Computed values

Task: estimate the PBE0-D3(BJ) on r²SCAN+rVV10 geometries result for the reaction Si-O + HCl → Si-Cl + H-O of one molecule with one Si-O bond in amorphous HfSiO4 (at one 1.57 Å bond picked for a low transition state, with the attacked Si bonded to 4 O, and the leaving O to 1 Si and 1 Hf at an angle of 163° to the bond) (remark: the same calculation in r2SCAN+rVV10 missed its lab check on reaction energies; a learned potential made the glass; other bonds change too; the search is unsure in glasses with a metal; the molecule splits at another bond first; the attacked bond doesn't fully break).
Answer: product-state energy with the free molecule plus empty glass as the zero of energy (negative = more stable) 0.63 eV

Task: estimate the LDA result for the 8-formula-unit perovskite SrZrO3 cell containing 2 Nb in place of Zr and 1 vacant Sr site (lowest-energy config. found, stress = 0, SG P1, pseudocubic a ≤ b ≤ c) (remark: not checked against measurements).
Answer: lattice constant a 4.014 Å, unit-cell dimension b 4.020 Å, c-axis lattice constant 4.037 Å, volume per formula unit 65.15 Å³, average cation–anion–cation bond angle between linked octahedra 157.7 degrees and max. cell-angle deviation from 90° 0.3 degrees

Q: What does r²SCAN on HSE06 geometries give for the V_O-V_O complex in InGaZnO4 (P2/m, #10) (Ga and Zn ordered in rows, charge +1, spin 1/2, on the O site with 3 In and 1 Zn at a mean 2.12 Å and the O site with 3 In and 1 Zn at a mean 2.12 Å, about C2h symmetry, nucleus: Zn with 4 O at 1.93 to 2.17 Å, 3.75 Å from the atom with the most spin, mean of 2 alike) (remark: this charge is never the stable one)?
A: The ⁶⁷Zn quadrupolar coupling constant C_Q is 30.9 MHz and the integrated spin magnetization in the atom's Voronoi volume is 0.070 electrons.

Q: What does HSE06 give for the Sn_Hf-Y_Hf complex in monoclinic HfO2 (P2_1/c, #14) (charge 0, spin 1/2, about C1 symmetry, nucleus: Hf with 7 O at 2.00 to 2.32 Å, 2.16 Å from the atom with the most spin) (remark: the isotropic part lacks core polarization)?
A: The Hf-177 isotropic HFCC is -24.7 MHz and the ¹⁷⁷Hf anisotropic hyperfine parameter b (A∥ = a + 2b) is 1.03 MHz.

Q: What does HSE06 give for the F_O-N_O complex in α-Al2O3 (R-3c, #167) (spin-1/2 center with charge +1 and roughly C1 symmetry)?
A: The sum of Al atomic spin populations is 0.03 electrons, the sum of F atomic spin populations is 0.00 electrons, the sum of N atomic spin populations is 0.81 electrons and the sum of O atomic spin populations is 0.15 electrons.

Task: estimate the result of a collision-limit estimate on r²SCAN-D4//PBE0-D3(BJ) for the gas-phase reaction Li(C5Me5) → Li + C5Me5 (remark: not checked against measurements).
Answer: log10 of an upper bound on the high-pressure rate constant in s⁻¹ at 200 °C -13.8, log10 of an upper bound on the high-pressure rate constant in s⁻¹ at 300 °C -8.4 and log10 of an upper bound on the high-pressure rate constant in s⁻¹ at 400 °C -4.7

Q: What does PBEsol ΔSCF on HSE06 geometries give for an O atom (bonded to 1 Ga at 1.83 Å and 2 Zn at 1.91 to 1.97 Å; 4.8 Å from the defect's centre; 1.4 Å into the amorphous InGaZnO4 from the interface) at an O vacancy (charge 0; 2.4 Å into the amorphous InGaZnO4 from the interface) in a stack of a-HfO2/a-InGaZnO4 stack (remark: atoms' shifts narrowly missed their lab check; one small model of the interface; includes a wider rearrangement of the stack; atoms move off their sites)?
A: The final-state shift ΔE_FS(O 1s) vs. the mean line inside a-InGaZnO4 without the defect is 0.03 eV.

Task: estimate the r²SCAN+rVV10 result for the band of the bend of OH bonded to Hf (one mode per cell) at the reacting site after the step O-Hf(OMe)3* + H2O → O-Hf(OH)(OMe)2* + MeOH (earlier: Hf(OMe)4 monomer binds at O-H and loses OMe as MeOH) on SiO2(101) (α-cristobalite, 4.9 single silanols/nm²) (1.6 nm² supercell) (remark: such values missed their lab check in r2SCAN+rVV10; the product may have lower forms; less sure, as it couples to atoms that were held).
Answer: band position (harmonic approximation) 741 cm^-1

Q: What does HSE06 on r²SCAN geometries give for zinc interstitial in amorphous HfO2 (averaged over the lowest-energy site in each cell) (remark: not checked against measurements; a learned potential made the glass; charge or spin leaves the guest in some cells; a charge between them is left out, as it didn't stay on the guest)?
A: The (+2/0) CTL above the VBM is 4.04 eV.

Q: What does LAK with a full core hole on r²SCAN geometries give for an O atom (neighbours Ga at 1.83 Å (which has 4 O), Ga at 1.83 Å (4 O), Zn at 2.00 Å (5 O)) in amorphous GaZnO_x (Ga/Zn = 1/2) (quenched, defect-free, sample ID 4, 1 eV broadening applied, energy calibrant: measured ZnO peak) (remark: such values missed their lab check; a learned potential made the glass)?
A: The oxygen K-edge XAS onset (0.25 Mb cross-section threshold) is 532.63 eV, the O K-edge XAS centroid (528–548 eV) is 538.71 eV, the energy of the 1st of 3 peaks in the oxygen K-edge X-ray absorption spectrum is 535.9 eV, the O K-edge absorption peak energy (2nd of 3 peaks) is 539.8 eV and the O K-edge absorption peak energy (3rd of 3 peaks) is 542.5 eV.

Task: estimate the harmonic transition-state theory on optB88-vdW//rev-vdW-DF2 result for Si3H8(ads) → SiH3SiHSiH3(ads) + H(ads) on tetragonal WSi2(112) (Si termination, Si precoverage 14.5 nm⁻²) (1.24 nm² surface supercell) (remark: the same calculation in rev-vdW-DF2 missed its lab check on clean surfaces' barriers; the surface itself rearranges; the layer rearranges into a lower form than its reference; the search may have missed a lower arrangement of the layer).
Answer: log₁₀ of the surface reaction probability per collision from the gas phase at 300 °C -0.1

Task: estimate the HSE06 result for chlorine incorporated in place of oxygen in an amorphous Ga-Zn-O network (Ga-to-Zn ratio of 1 to 1) (at an O site with original bond lengths of 1.85 and 1.89 Å (Ga–O) and 1.97 Å (Zn–O)) (remark: a learned potential made the glass; not checked against measurements; one site in one model).
Answer: O-vacancy filling reaction energy vs. ½Cl2 (q_empty = 0, q_filled = +1, E_F at CBM, favorable below zero) -1.58 eV and O-vacancy filling reaction energy vs. ½Cl2 (q_empty = +2, q_filled = +1, E_F at CBM, favorable below zero) -1.97 eV